According to r2SCAN, Sm6CrO12 (No. 148) has a bulk modulus B0 of 146 GPa. According to r²SCAN, from the optical spectrum, PtAu2Al6 (No. 140) has a plasma frequency of the conduction electrons of 7.14 eV. According to r²SCAN, with independent particles, ScIr3B (No. 221) has a film extinction coefficient at 365 nm of 2.97 and a film n at 365 nm of 3.62. At the r²SCAN+rVV10 level, Ag2CuVO4 (No. 1) shows a volume per atom of 13.1 Å3/atom. According to r2SCAN, KCaVO4 (P21/c) (temperature: 300) has a maximum directional lattice thermal conductivity at room temperature from the Boltzmann transport equation with r2SCAN of 1.42 W/m·K, an isotopically pure average lattice thermal conductivity at room temperature (r2SCAN, BTE) of 1.17 W/m·K, a four-phonon (4ph) share of scattering among the phonons responsible for heat transport at room temperature from the Peierls–Boltzmann equation in r2SCAN of 15.2 %, a Λ at κ_cum/κL = 0.5 (r2SCAN phonon BTE, 300 K) of 7.2 nm, a κph,a (300 K, r2SCAN BTE) of 1.40 W/m·K and a lattice thermal conductivity along the b axis at room temperature (BTE, r2SCAN) of 1.25 W/m·K. According to r²SCAN+U, MgNiP2O7 (No. 5) has a total magnetic moment per atom of 0.00 μB per atom. At the Boltzmann equation in r²SCAN level, In4Ga3N7 (No. 144) (temperature: 300) shows a mean κ_lat at room temperature obtained by solving the phonon Boltzmann equation with r2SCAN force constants of 37.10 W/m·K, a minimum principal component of κph(300 K) from the BTE at the r²SCAN level of 36.75 W/m·K, a ratio of maximum to minimum directional lattice thermal conductivity at room temperature from the Boltzmann transport equation with the r2SCAN functional of 1.03, a ⟨Γ/ω⟩ (phonon BTE, r2SCAN, 300 K) of 0.28 % and a relative coherence contribution to the lattice thermal conductivity at room temperature (BTE, r2SCAN) of 0.68 %. At the r2SCAN level, the YGe2Si6O (10-14) surface (No. 166) (remark: perhaps lowered by a distortion) shows a surface energy per unit area of 1.58 J m⁻².